First-principles data

crystal; space group; functional; result
Ba2Pd2Ga; C2/c; r²SCAN; "electrons per atom (filled shells, Ga 4p) 2.6; band centre from the Fermi level (filled shells, Ga 4p) -2.00 eV"
SnAuCa; Imm2; r²SCAN; "electrons per atom (filled shells, Au 5d) 9.7; band centre from the Fermi level (filled shells, Au 5d) -5.11 eV; electrons per atom (filled shells, Sn 5s) 1.6; band centre from the Fermi level (filled shells, Sn 5s) -7.95 eV; electrons per atom (filled shells, Sn 5p) 3.5; band centre from the Fermi level (filled shells, Sn 5p) -3.04 eV"